First-principles data

At the LC-ωPBE-D3(BJ)/SMD//B3LYP-D4 level, the Ge–Ge bond-breaking reaction between HF2⁻ and Ge(SiH3)2(OH)-GeH3, a cluster model for SiGe, in water (3 further explicit waters, etchant at 1 mol/L, direct path with no adduct) (remark: this method missed its lab check; ωB97M-V's barriers for Ge and SiGe are far above those from measured etch rates) shows a Gibbs energy barrier at 25 °C (largest rise from the reactants or any minimum reached first) of 156.8 kJ/mol and a log10 of the Eyring rate per bond in s⁻¹ (25 °C, 1 mol/L of etchant) of -14.7.
According to ωB97M-V/SMD//B3LYP-D4, the breaking of the Si-O bond in a cluster model of SiO2, SiF3-OSiH3, by H3PO4 with H3O⁺ participation in the aqueous phase (3 further explicit waters, etchant at 1 mol/L, its parts already together, associative path) (remark: this method missed its lab check; rough, as its top isn't a saddle) has a Gibbs energy barrier at 25 °C (largest rise from the reactants or any minimum reached first) of 51.5 kJ/mol and a log10 of the Eyring rate per bond in s⁻¹ (25 °C, 1 mol/L of preassociated etchant) of 3.8.
According to LC-ωPBE-D3(BJ)/SMD//B3LYP-D4, the aqueous cleavage of the Si-H bond of Si(SiH3)2(OH)-H (a cluster model of silicon) by HF (3 further explicit waters, etchant at 1 mol/L, associative path) (remark: this method missed its lab check) has a Gibbs energy barrier at 25 °C (largest rise from the reactants or any minimum reached first) of 68.5 kJ/mol and a log10 of the Eyring rate per bond in s⁻¹ (25 °C, 1 mol/L of etchant) of 0.8.
According to ωB97M-V/SMD//B3LYP-D4, Si-Si bond scission by OH⁻(aq) in Si(OSiH3)2(SiH3)-SiH3 (a molecular model of Si under native oxide) (3 further explicit waters, etchant at 1 mol/L, associative path) (remark: this method missed its lab check; rough, as its top isn't a saddle) has a Gibbs energy barrier at 25 °C (largest rise from the reactants or any minimum reached first) of 36.1 kJ/mol and a log10 of the Eyring rate per bond in s⁻¹ (25 °C, 1 mol/L of etchant) of 6.5.
At the r²SCAN-D4/SMD//B3LYP-D4 level, nucleophilic attack by F⁻(aq) on the SiON model cluster Si(OSiH3)(NH2)2-NHSiH3 with rupture of the Si–N bond (3 further explicit waters, etchant at 1 mol/L, associative path) (remark: this method missed its lab check; ωB97M-V's Si-N barriers are far below those from measured etch rates) shows a Gibbs energy barrier at 25 °C (largest rise from the reactants or any minimum reached first) of 68.2 kJ/mol and a log10 of the Eyring rate per bond in s⁻¹ (25 °C, 1 mol/L of etchant) of 0.8.
At the r²SCAN-D4/SMD//B3LYP-D4 level, the aqueous cleavage of the Si-N bond of Si(NH2)2(OH)-NHSiH3 (a cluster model of silicon nitride) by acid hydrolysis with H3O⁺ (no further explicit waters, etchant at 1 mol/L, an alternative to the lowest path found, associative path) (remark: this method missed its lab check; with so few waters the separated reactants lie too high, so the etchant seems too reactive; ωB97M-V's Si-N barriers are far below those from measured etch rates) shows a Gibbs energy barrier at 25 °C (largest rise from the reactants or any minimum reached first) of 123.8 kJ/mol.
According to r²SCAN-D4/SMD//B3LYP-D4, aqueous-phase scission of the silicon–nitrogen bond in Si(NH2)3-NHBH2 (a molecular model for SiBN) by H3PO4 (3 further explicit waters, etchant at 1 mol/L, associative path) (remark: this method missed its lab check; probably overstates the barrier, as another protonated group would leave first; ωB97M-V's Si-N barriers are far below those from measured etch rates) has a Gibbs energy barrier at 25 °C (largest rise from the reactants or any minimum reached first) of 95.2 kJ/mol and a log10 of the Eyring rate per bond in s⁻¹ (25 °C, 1 mol/L of etchant) of -3.9.
According to r²SCAN-D4/SMD//B3LYP-D4, the aqueous cleavage of the Si-Si bond of SiH2(SiH3)-SiH3 (a cluster model of silicon) by HF with H3O⁺ (3 further explicit waters, etchant at 1 mol/L, its parts already together, direct path with no adduct) (remark: this method missed its lab check) has a Gibbs energy barrier at 25 °C (largest rise from the reactants or any minimum reached first) of 138.8 kJ/mol and a log10 of the Eyring rate per bond in s⁻¹ (25 °C, 1 mol/L of preassociated etchant) of -11.5.
At the ωB97M-V/C-PCM//B3LYP-D4 level, the aqueous cleavage of the Si-O bond of Si(OSi(OH)3)F2-OSi(OH)3 (a cluster model of SiO2) by water (3 further explicit waters, in pure water, an alternative to the lowest path found, associative path) (remark: this method missed its lab check) shows a Gibbs energy barrier at 25 °C (largest rise from the reactants or any minimum reached first) of 43.7 kJ/mol.
At the r²SCAN-D4/SMD//B3LYP-D4 level, aqueous Si–C hydrolysis by H2O in SiC or SiCO modeled as a SiF3-CH2CH2SiH3 cluster (3 further explicit waters, in pure water, associative path) (remark: this method missed its lab check) shows a Gibbs energy barrier at 25 °C (largest rise from the reactants or any minimum reached first) of 127.0 kJ/mol and a log10 of the Eyring rate per bond in s⁻¹ (25 °C, in pure water) of -9.4.
At the r²SCAN-D4/SMD//B3LYP-D4 level, H3PO4-mediated Si–N bond cleavage in the Si(NH2)2(OH)-NH2 cluster model of SiN_x in water (3 further explicit waters, etchant at 1 mol/L, an alternative to the lowest path found, associative path) (remark: this method missed its lab check; ωB97M-V's Si-N barriers are far below those from measured etch rates) shows a Gibbs energy barrier at 25 °C (largest rise from the reactants or any minimum reached first) of 43.8 kJ/mol.
According to ωB97M-V/SMD//B3LYP-D4, the aqueous cleavage of the Si-Si bond of Si(OSiH3)(SiH3)(OH)-SiH3 (a cluster model of silicon with oxygen) by HF2⁻ (3 further explicit waters, etchant at 1 mol/L, associative path) (remark: this method missed its lab check) has a Gibbs energy barrier at 25 °C (largest rise from the reactants or any minimum reached first) of 47.6 kJ/mol, a log10 of the Eyring rate per bond in s⁻¹ (25 °C, 1 mol/L of etchant) of 4.5 and a log10 of the second-order Eyring rate constant per bond in L mol⁻¹ s⁻¹ (25 °C, dilute limit) of 4.5.
According to PBE0-D3(BJ)/SMD//B3LYP-D4, the aqueous cleavage of the Ge-O bond of Ge(OH)F2-OGe(OH)3 (a cluster model of GeO2) by acid hydrolysis with H3O⁺ (3 further explicit waters, etchant at 1 mol/L, an alternative to the lowest path found, associative path) (remark: this method missed its lab check; probably too high, as the hydronium must stay beside the bond) has a Gibbs energy barrier at 25 °C (largest rise from the reactants or any minimum reached first) of 52.9 kJ/mol.
According to r²SCAN-D4/SMD//B3LYP-D4, aqueous-phase scission of the germanium–silicon bond in GeH2(SiH3)-SiH3 (a molecular model for SiGe) by NH3 (3 further explicit waters, etchant at 1 mol/L, direct path with no adduct) (remark: this method missed its lab check; ωB97M-V's barriers for Ge and SiGe are far above those from measured etch rates) has a Gibbs energy barrier at 25 °C (largest rise from the reactants or any minimum reached first) of 172.7 kJ/mol and a log10 of the Eyring rate per bond in s⁻¹ (25 °C, 1 mol/L of etchant) of -17.5.
At the LC-ωPBE-D3(BJ)/SMD//B3LYP-D4 level, the [Al(OH)3-OSi(OH)3]⁻ + OH⁻ reaction (Al–O bond cleavage, aqueous, cluster model of Al silicate) (3 further explicit waters, etchant at 1 mol/L, hydrolysis) (remark: this method missed its lab check; continuum solvation is poor at so high a charge; the metal has fewer neighbors than in many solids, so may react far more easily than its film; the metal may hold too few waters; ωB97M-V's barriers on metals are below measured ones; forms with a further bridge, which can be much lower, were left out) shows a Gibbs energy barrier at 25 °C (largest rise from the reactants or any minimum reached first) of 43.8 kJ/mol and a log10 of the Eyring rate per bond in s⁻¹ (25 °C, 1 mol/L of etchant) of 5.1.
At the r²SCAN-D4/SMD//B3LYP-D4 level, Si-Ge scission by HF with HOAc (aqueous, SiGe modeled as the cluster SiH2(GeH3)-GeH3) (3 further explicit waters, etchant at 1 mol/L, its parts already together, associative path) (remark: this method missed its lab check; ωB97M-V's barriers for Ge and SiGe are far above those from measured etch rates) shows a Gibbs energy barrier at 25 °C (largest rise from the reactants or any minimum reached first) of 94.5 kJ/mol and a log10 of the Eyring rate per bond in s⁻¹ (25 °C, 1 mol/L of preassociated etchant) of -3.8.
According to LC-ωPBE-D3(BJ)/SMD//B3LYP-D4, F⁻ attack on an In(OH)2(H2O)-NHIn(OH)2(H2O) cluster representing InN with In–N bond rupture in aqueous medium (3 further explicit waters, etchant at 1 mol/L, a path on which the metal first binds the new group) (remark: this method missed its lab check; the metal has fewer neighbors than in many solids, so may react far more easily than its film; the metal may hold too few waters; ωB97M-V's barriers on metals are below measured ones; forms with a further bridge, which can be much lower, were left out) has a Gibbs energy barrier at 25 °C (largest rise from the reactants or any minimum reached first) of 72.6 kJ/mol and a log10 of the Eyring rate per bond in s⁻¹ (25 °C, 1 mol/L of etchant) of 0.1.
According to PBE0-D3(BJ)/SMD//B3LYP-D4, aqueous-phase Ge-O bond scission by HF in the SiGe oxide model cluster Ge(OH)2F-OSiH3 (3 further explicit waters, etchant at 1 mol/L, an alternative to the lowest path found, associative path) (remark: this method missed its lab check) has a Gibbs energy barrier at 25 °C (largest rise from the reactants or any minimum reached first) of 32.4 kJ/mol.
According to DLPNO-CCSD(T)/CBS//B3LYP-D4 plus ωB97M-V/SMD solvation, the aqueous cleavage of the Si-N bond of SiCl(OH)2-NHSiH3 (a cluster model of nitride with leftover Cl) by acid hydrolysis with H3O⁺ (3 further explicit waters, etchant at 1 mol/L, associative path) (remark: this method missed its lab check; ωB97M-V's Si-N barriers are far below those from measured etch rates) has a Gibbs energy barrier at 25 °C (largest rise from the reactants or any minimum reached first) of 56.3 kJ/mol and a log10 of the Eyring rate per bond in s⁻¹ (25 °C, 1 mol/L of etchant) of 2.9.
According to ωB97M-V/C-PCM//B3LYP-D4, the breaking of the Ge-O bond in a cluster model of GeO2, Ge(OH)3-OGe(OH)3, by HF with H3O⁺ participation in the aqueous phase (3 further explicit waters, etchant at 1 mol/L, its parts already together, associative path) (remark: this method missed its lab check) has a Gibbs energy barrier at 25 °C (largest rise from the reactants or any minimum reached first) of 52.1 kJ/mol and a log10 of the Eyring rate per bond in s⁻¹ (25 °C, 1 mol/L of preassociated etchant) of 3.7.
According to ωB97M-V/C-PCM//B3LYP-D4, the aqueous cleavage of the Si-Si bond of Si(OH)2F-SiH3 (a cluster model of silicon) by water (3 further explicit waters, in pure water, associative path) (remark: this method missed its lab check) has a Gibbs energy barrier at 25 °C (largest rise from the reactants or any minimum reached first) of 94.3 kJ/mol and a log10 of the Eyring rate per bond in s⁻¹ (25 °C, in pure water) of -3.7.
At the ωB97M-V/SMD//B3LYP-D4 level, Si–O bond scission in Si(OSiH3)2(OCH3)-OSiH3, a molecular model of SiO2, via acidic hydrolysis with H3O⁺ in water (3 further explicit waters, etchant at 1 mol/L, associative path) (remark: this method missed its lab check; probably too high, as the hydronium must stay beside the bond) shows a Gibbs energy barrier at 25 °C (largest rise from the reactants or any minimum reached first) of 88.7 kJ/mol, a log10 of the Eyring rate per bond in s⁻¹ (25 °C, 1 mol/L of etchant) of -2.7 and a log10 of the second-order Eyring rate constant per bond in L mol⁻¹ s⁻¹ (25 °C, dilute limit) of -2.7.
At the ωB97M-V/SMD//B3LYP-D4 level, the aqueous cleavage of the Ga-As bond of Ga(OH)2(H2O)-AsH2 (a cluster model of GaAs) by OH⁻ (no further explicit waters, etchant at 1 mol/L, hydrolysis) (remark: this method missed its lab check; the metal has fewer neighbors than in many solids, so may react far more easily than its film; the metal may hold too few waters; with so few waters the separated reactants lie too high, so the etchant seems too reactive; ωB97M-V's barriers on metals are below measured ones) shows a Gibbs energy barrier at 25 °C (largest rise from the reactants or any minimum reached first) of 88.4 kJ/mol and a log10 of the Eyring rate per bond in s⁻¹ (25 °C, 1 mol/L of etchant) of -2.7.
At the LC-ωPBE-D3(BJ)/SMD//B3LYP-D4 level, the rupture of the Si–N linkage of Si(NH2)2(OH)-NHSiH3, a molecular model of silicon nitride, by HF together with acetic acid in aqueous medium (3 further explicit waters, etchant at 1 mol/L, its parts already together, associative path) (remark: this method missed its lab check; probably overstates the barrier, as another protonated group would leave first; a lower path may exist; ωB97M-V's Si-N barriers are far below those from measured etch rates) shows a Gibbs energy barrier at 25 °C (largest rise from the reactants or any minimum reached first, even off the path) of 63.9 kJ/mol and a log10 of the Eyring rate per bond in s⁻¹ (25 °C, 1 mol/L of preassociated etchant) of 1.6.